Calculated properties

With DFT (r2SCAN), we obtain for YAuZnGa2 (space group I-4m2) an average Bader volume of Y of 16.7 Å³, an average Bader volume of Au of 24.5 Å³, an average Bader volume of Zn of 15.6 Å³ and an average Bader volume of Ga of 18.3 Å³.
Calculations on LaHf2Ni9 (space group R-3m) with DFT (r2SCAN) yield an elastic modulus c$_{11}$ of 270 GPa, an elastic modulus c$_{12}$ of 129 GPa, an elastic modulus c$_{13}$ of 113 GPa, an elastic modulus c$_{33}$ of 293 GPa, an elastic modulus c$_{44}$ of 60.4 GPa and an elastic modulus c$_{14}$ of 10.7 GPa.
Calculations on Sc4RuPd (space group P4/mmm) with DFT (r2SCAN) yield a magnetization M of 0.00 μB/atom.
Calculations on Fe$_{5}$Co$_{2}$ (space group C2/m, #12) with DFT (r2SCAN) yield a magnetization M of 2.45 μB/atom.
Calculations on CaCoRhSi$_{2}$ (space group I-4m2, #119) with DFT (r2SCAN) yield a B$_{0}$ of 126 GPa.
Calculations on La3In2Al (space group P-3m1) with DFT (r2SCAN) yield an average volume per atom of 30.0 Å^3/atom.
Calculations on Tl$_{2}$Ag$_{2}$ThTe$_{4}$ (space group C2/m, #12) with r²SCAN+rVV10 shifted to the HSE06 gap yield a calculated onset–gap separation (E$_{onset}$ − E$_{gap}$) of 0.38 eV, a direct-transition absorption onset at α = 10 × 10⁴ cm⁻¹ of 2.37 eV, an α at 589 nm (direct transitions only) of 2.0 per μm and a η$_{max}$ of an ideal 0.5 μm thick solar cell (direct transitions only) of 19.8 %.
Calculations on BaHgF$_{6}$ (space group R-3m, #166) with hybrid DFT (HSE06) yield a calculated smallest direct gap of 2.49 eV and a calculated fundamental gap including spin–orbit effects of 2.38 eV.